Crystal  System  Theory  Remark  Result
amorphous Al2O3 with 7.2 OH/nm²  tricarbonyl(trimethylenemethane)ruthenium adsorbed on a full inhibitor layer of bis(dimethylamino)dimethylsilane (bound by SiMe2(NMe2)2 + H* → SiC4H12N* + C2H7N; 1.8 per nm²), less one molecule per cell,, 1.11 nm² of surface per supercell  transition-state theory on optB88-vdW//r²SCAN+rVV10  not checked against measurements; one patch of a glass that a learned potential made; the slab has a lower form; with estimated vibrations  Arrhenius Ea for molecular desorption at 250 °C 0.85 eV; log10[k_des,mol (s⁻¹)] at 150 °C 7.4; log10[k_des,mol (s⁻¹)] at 250 °C 9.3; log10[k_des,mol (s⁻¹)] at 350 °C 10.6
amorphous Si3N4 with 4.3 NH2 and 4.3 NH per 100 Å² of surface  butanethiol adsorbed, 1.16 nm² of surface per supercell  transition-state theory on ωB97M-V//r²SCAN+rVV10  not checked against measurements; one patch of a glass that a learned potential made; the slab has a lower form  Arrhenius Ea for molecular desorption at 250 °C 0.67 eV; log10[k_des,mol (s⁻¹)] at 150 °C 9.4; log10[k_des,mol (s⁻¹)] at 250 °C 10.9; log10[k_des,mol (s⁻¹)] at 350 °C 11.9; log10[k_des,mol (s⁻¹)] at 450 °C 12.7